WO3 (space group P21/c), Zn on W's site by DFT-r2SCAN (remark: this charge state isn't settled) → Bader charge of the Zn atom in charge state +1 1.47 e, Bader charge of the Zn atom in charge state -1 1.48 e, Bader charge of the Zn atom in charge state -4 1.48 e